When a C-on-O substitution (CO) in wurtzite beryllium oxide is calculated with DD-RSH-CAM (remark: this charge state isn't settled), the distance from the C atom to its nearest neighbour, Be (charge -2) is 1.66 Å and the displacement of the C atom from the lattice site (charge -2) is 0.12 Å.